Computed values

DFT-LDA run on CaAuAgSiGe in C222_1 (remark: doubtful: it includes the strain energy of another functional's geometry) finished: energy of mixing from CaAuAgGe2 and CaAuAgSi2 in the I-4m2 structure = -1.071 meV/atom